DFT results

PET-OMAD-S (machine-learned potential) predicts that Cu2Au3Sn (#12) has a ΔH_f of -0.02 eV/atom.